r²SCAN predicts that orthorhombic Th4TiN5 (Immm) has a lowest plasma frequency of any direction of 2.51 eV, a highest plasma frequency of any direction of 4.05 eV, a plasma frequency along a of 4.05 eV, a plasma frequency along b of 3.82 eV, a plasma frequency along c of 2.51 eV and a root-mean-square Fermi velocity of 4.17 10⁵ m/s.
r²SCAN gives rhombohedral Ba2Sc8Mg7Zr16C19 (R-3m) a density of 4.47 g/cm³, an energy above competing phases of 12 meV/atom, a cohesive energy of 6.19 eV/atom and a states at Fermi level of 0.39 per eV per atom.
r²SCAN+rVV10 predicts that hexagonal KCuTe (P63/mmc) has a bulk modulus of 35 GPa.
r²SCAN gives orthorhombic Ba8Y4Cu12O25 (Cmmm) a largest atomic moment of 0.50 μB, a magnetisation of 0.00 T and a size of the spin polarisation at Fermi level of 0.00 %. As measured, YBa2Cu3O6.25 (alloy, P4/mmm) has an ordered moment of 0.45 μB (single crystal, for Cu, in the basal plane, plane Cu2 site, saturation value, neutron diffraction).
r²SCAN+rVV10 predicts that trigonal K3Ba5Pt4Zn3C12P (P3m1) has a net magnetic moment of 0.00 μB per atom.
r²SCAN predicts that orthorhombic Li6Zn9N8 (Imm2) has a shear modulus of 82 GPa and a Young's modulus of 203 GPa.
r²SCAN gives CoRhGa2 (Fm-3m) (no spin) a volume of 12.6 Å³ per atom.
r²SCAN gives WPd2 (Immm) a net magnetic moment of 0.00 μB per atom.
r²SCAN gives cubic Y2NH3 (Pn-3m) a density of 4.36 g/cm³, an energy above competing phases of 157 meV/atom and a cohesive energy of 4.31 eV/atom.
r²SCAN gives the (001) surface of Ir6Pt2B8Br3 (P-1) a surface energy of 0.02 J/m².
r²SCAN+U gives monoclinic Y2MoO6 a bulk modulus of 127 GPa.
HSE06 gives rhombohedral Pb2GaNbO6 (R3) a computed band gap of 3.73 eV.
r²SCAN+rVV10 predicts that tetragonal BaSrInO3Cl (P4/nmm) has a volume of 17.9 Å³ per atom.
HSE06 gives rhombohedral MgSn2WO6 (R3) a computed band gap of 2.46 eV.
r²SCAN predicts that tetragonal Ni11CuIn2AlTe2 (I4mm) has a shear modulus of 54 GPa and a Young's modulus of 142 GPa.
r²SCAN gives the (010) surface of Cs2B3C13 (Pmm2) a work function of 0.51 eV.
HSE06 gives monoclinic TaW3TcO15 (P21) a computed band gap of 1.75 eV.
r²SCAN gives a tau-manganese aluminum(110) slab (P4/mmm) a surface energy of 1.79 J/m².
r²SCAN+rVV10 predicts that orthorhombic GaAsO4 (gallium(III) arsenate) (Pnma) has a bulk modulus of 105 GPa.
r²SCAN predicts that the (100) face of orthorhombic Dy2O3 (dysprosium sesquioxide) (Pnma) (remark: 4f levels left out) has an ionization potential of 6.28 eV.
r²SCAN gives orthorhombic Cu4Al3Te7 (Cmc21) a bulk modulus of 56 GPa.
PBEsol gives rhombohedral KLa4In2N3 (R-3m) a volume of 24.1 Å³ per atom.
r²SCAN gives tetragonal Fe3B2 (P4/mbm) a net magnetic moment of 1.44 μB per atom.
r²SCAN gives orthorhombic ZnRe2N4 (Pnnm) a bulk modulus of 211 GPa.
HSE06 gives trigonal AlTiAsO6 (P312) a computed band gap of 3.42 eV.
RPBE gives a tetragonal AcNiBi2(001) slab (P4/nmm) (remark: relaxed again to a volume 8% larger than its try's) an adsorption energy of C by RPBE of 3.92 eV, an adsorption energy of O by RPBE of -1.25 eV and an adsorption energy of C less that of O by RPBE of 5.17 eV.
DD-RSH-CAM with spin-orbit coupling predicts that wurtzite-derived Zn3WN4 has a computed excess of the least direct gap over the band gap by DD-RSH-CAM of 0.24 eV.
r²SCAN gives triclinic B37N35 (P1) a density of 2.19 g/cm³, an energy above competing phases of 62 meV/atom and a cohesive energy of 6.79 eV/atom.
r²SCAN predicts that hexagonal ThGa4 (P6/mmm) has a volume of 21.7 Å³ per atom.
HSE06 gives In5Ga2AlAs8 (I-4m2) a net magnetic moment of 0.00 μB per atom.
r²SCAN+rVV10 predicts that Mg2CdTeSe2 (Imm2) has a volume of 28.9 Å³ per atom.
r²SCAN gives tetragonal TiFe5Si2 (P4/mmm) a density of 7.28 g/cm³, an energy above competing phases of 71 meV/atom, a cohesive energy of 4.97 eV/atom and a states at Fermi level of 0.44 per eV per atom.